crystal, method, remark, result, expt.
"Heusler Co2MnGe (100)/tetragonal InGaP2 (001) [zincblende (100)] interface, lattice match 3", r2SCAN+rVV10 with HSE06 band edges, this method failed a lab check: a barrier's change between two metals on one substrate, Φ_Bn 0.992 eV; Φ_Bp 0.788 eV, -
Y2Si2O7 (110)–Cu (111) interface, r2SCAN+rVV10 with HSE06 band edges, -, Φ_Bn 2.54 eV, -
Ta2O5 (110)–Ru (0001) interface, r2SCAN+rVV10 with HSE06 band edges, -, Φ_Bn 1.88 eV, -
ZrSi2 on CdTe(001), r2SCAN with HSE06 band edges, this method failed a lab check: a barrier's change between two contacts on one III–V crystal; this method failed a lab check: a barrier's change between two nitrides or other such compounds on Si or Ge, Φ_Bn 0.507 eV; Φ_Bp 0.736 eV, -
R-3m PdCoO2(01-12) on F-43m GaSb(110), r2SCAN+rVV10 with HSE06 band edges, this method failed a lab check: a barrier's change between two metals on one substrate, Φ_Bn 0.454 eV; Φ_Bp 0.161 eV, -
Ag on top of CdSe (000-1), r2SCAN with HSE06 band edges, this method failed a lab check: a barrier's change between two contacts on one III–V crystal; this method failed a lab check: a barrier's change between two nitrides or other such compounds on Si or Ge, Φ_Bn -0.169 eV; Φ_Bp 1.58 eV, Ag on CdSe: Schottky barrier for electrons 0.43 eV (300 K)
antifluorite Ir2P (111)/orthorhombic GeSe (100) interface, r2SCAN+rVV10 with HSE06 band edges, this method failed a lab check: a barrier's change between two metals on one substrate, Φ_Bn 0.713 eV; Φ_Bp 0.619 eV, -
orthorhombic Co2Si (001)/trigonal BaMg2Sb2 (10-11) interface, r2SCAN+rVV10 with HSE06 band edges, this method failed a lab check: a barrier's change between two metals on one substrate, Φ_Bn 0.631 eV; Φ_Bp 0.535 eV, -
YF3 (010)–Pt (111) interface, r2SCAN+rVV10 with HSE06 band edges, -, Φ_Bn 4.64 eV, -
HfGe2 on top of GaAs (001), r2SCAN with HSE06 band edges, this method failed a lab check: a barrier's change between two contacts on one III–V crystal; this method failed a lab check: a barrier's change between two nitrides or other such compounds on Si or Ge, Φ_Bn 0.809 eV; Φ_Bp 0.417 eV, -
Fm-3m Pt(100) on Immm RbO(011), r2SCAN+rVV10 with HSE06 band edges, this method failed a lab check: a barrier's change between two metals on one substrate, Φ_Bn 2.68 eV; Φ_Bp 0.817 eV, -
"fcc Pt (111)/hexagonal perovskite Ba5Ta4O15 (0001) interface, lattice match 2", r2SCAN+rVV10 with HSE06 band edges, this method failed a lab check: a barrier's change between two metals on one substrate, Φ_Bn 2.73 eV; Φ_Bp 1.62 eV, -
TiSi2 on top of ZnTe (110), r2SCAN with HSE06 band edges, this method failed a lab check: a barrier's change between two contacts on one III–V crystal; this method failed a lab check: a barrier's change between two nitrides or other such compounds on Si or Ge, Φ_Bn 1.11 eV; Φ_Bp 0.845 eV, -
tetragonal Ta5Si3 (110)/rhombohedral RbErO2 (10-14) interface, r2SCAN+rVV10 with HSE06 band edges, this method failed a lab check: a barrier's change between two metals on one substrate; 4f levels left out, Φ_Bn 0.281 eV; Φ_Bp 4.81 eV, -
Pm-3m MgAg(100) on F-43m BN(110), r2SCAN+rVV10 with HSE06 band edges, this method failed a lab check: a barrier's change between two metals on one substrate, Φ_Bn 2.11 eV; Φ_Bp 3.68 eV, -
P4/nmm Ta2Se(001) on P63mc CdSe(10-10), r2SCAN+rVV10 with HSE06 band edges, this method failed a lab check: a barrier's change between two metals on one substrate, Φ_Bn -0.207 eV; Φ_Bp 1.66 eV, -
"fcc Au (111)/orthorhombic Ag2O3 (010) interface, lattice match 2", r2SCAN+rVV10 with HSE06 band edges, this method failed a lab check: a barrier's change between two metals on one substrate, Φ_Bn 0.592 eV; Φ_Bp 1.11 eV, -
orthorhombic Cu2GeTe3 (121)/perovskite YScO3 (110) interface, r2SCAN+rVV10 with HSE06 band edges, this method failed a lab check: a barrier's change between two metals on one substrate, Φ_Bn 3.37 eV; Φ_Bp 2.93 eV, -
cubic TiN (100)/tetragonal Ba4Sb2O (001) interface, r2SCAN+rVV10 with HSE06 band edges, this method failed a lab check: a barrier's change between two metals on one substrate, Φ_Bn -0.161 eV; Φ_Bp 1.12 eV, -
cubic ZrN (100)/orthorhombic BaGeO3 (001) interface, r2SCAN+rVV10 with HSE06 band edges, this method failed a lab check: a barrier's change between two metals on one substrate, Φ_Bn 0.0209 eV; Φ_Bp 5.48 eV, -
Fm-3m Cu(111) on P3121 AlPO4(0001), r2SCAN+rVV10 with HSE06 band edges, this method failed a lab check: a barrier's change between two metals on one substrate, Φ_Bn 3.19 eV; Φ_Bp 4.65 eV, -
TaS2 contact to single-layer phosphorene, r2SCAN+rVV10 with HSE06 band edges, "this method failed a lab check: a barrier's change between two contacts, against spectra", Φ_Bn 1.36 eV; Φ_Bp 0.160 eV, -
In (101) contact to single-layer ZrSe3, r2SCAN+rVV10 with HSE06 band edges, "the sheet didn't stay whole; this method failed a lab check: a barrier's change between two contacts, against spectra", Φ_Bn 0.360 eV; Φ_Bp 0.864 eV, -
"Pm-3m RuAl(110) on Fm-3m Rb2O(110), fit 4", r2SCAN+rVV10 with HSE06 band edges, this method failed a lab check: a barrier's change between two metals on one substrate, Φ_Bn 0.401 eV; Φ_Bp 2.35 eV, -
fcc Pd (110)/orthorhombic InPO4 (112) interface, r2SCAN+rVV10 with HSE06 band edges, this method failed a lab check: a barrier's change between two metals on one substrate, Φ_Bn 1.44 eV; Φ_Bp 3.09 eV, -
hexagonal WN (10-12)/orthorhombic SrBi2Ta2O9 (100) interface, r2SCAN+rVV10 with HSE06 band edges, this method failed a lab check: a barrier's change between two metals on one substrate, Φ_Bn 1.29 eV; Φ_Bp 2.44 eV, -
P213 PdGa(100) on P63/mmc MgMoN2(0001), r2SCAN+rVV10 with HSE06 band edges, this method failed a lab check: a barrier's change between two metals on one substrate, Φ_Bn 1.46 eV; Φ_Bp -0.184 eV, -
monolayer ZrSe3 on Pb(100), r2SCAN+rVV10 with HSE06 band edges, "the sheet didn't stay whole; this method failed a lab check: a barrier's change between two contacts, against spectra", Φ_Bn 0.688 eV; Φ_Bp 0.536 eV, -
hexagonal Hf5Ge3 (10-10)/cubic CdTe (110) interface, r2SCAN+rVV10 with HSE06 band edges, this method failed a lab check: a barrier's change between two metals on one substrate, Φ_Bn -0.0155 eV; Φ_Bp 1.31 eV, -
tetragonal CoSn2 (100)/tetragonal CuAlSe2 (101) interface, r2SCAN+rVV10 with HSE06 band edges, this method failed a lab check: a barrier's change between two metals on one substrate, Φ_Bn 1.13 eV; Φ_Bp 1.18 eV, -
tetragonal CoPt (001)/orthorhombic antiperovskite Ba3GeO (010) interface, r2SCAN+rVV10 with HSE06 band edges, this method failed a lab check: a barrier's change between two metals on one substrate, Φ_Bn 0.584 eV; Φ_Bp -0.00331 eV, -
Al on top of AlSb (001), r2SCAN with HSE06 band edges, this method failed a lab check: a barrier's change between two contacts on one III–V crystal; this method failed a lab check: a barrier's change between two nitrides or other such compounds on Si or Ge, Φ_Bn 0.953 eV; Φ_Bp 0.618 eV, -